DFT results

According to DFT-HSE06, SrHOBr (C2/m) has a unit-cell parameter a of 11.21 angstrom, a lattice constant b of 4.300 angstrom, a c lattice constant of 7.368 angstrom, a calculated density of 3.619 g/cc, an average nearest-neighbor distance ⟨d$_{NN}$⟩ of 1.834 angstrom and a β angle of the conventional unit cell of 107.6 degrees.
At the DFT-r2SCAN level, sulfur-site phosphorus (P$_{\mathrm{S}}$) (site 2 of 4) in Ag$_{2}$CdSnS$_{4}$ (#6) (site fraction 1/16) shows a unit-cell parameter a of 6.783 angstrom, a lattice constant b of 3.993 angstrom, a c lattice constant of 7.276 angstrom, an average distance from the dopant site to its 4 nearest neighbors of 2.479 angstrom and a lattice volume change on a per-atom basis of -0.761 %.
At the DFT-r2SCAN level, Ag$_{12}$InSn$_{3}$ (#123) shows a unit-cell parameter a of 4.183 angstrom and a c lattice constant of 17.12 angstrom.
According to DFT-r2SCAN, Zr$_{4}$Ru (#2) has a unit-cell parameter a of 3.312 angstrom, a lattice constant b of 5.830 angstrom, a c lattice constant of 5.831 angstrom, a calculated density of 7.473 g/cc, an average nearest-neighbor distance ⟨d$_{NN}$⟩ of 2.824 angstrom and an average distance between Ru and its 8 nearest neighbours of 2.824 angstrom.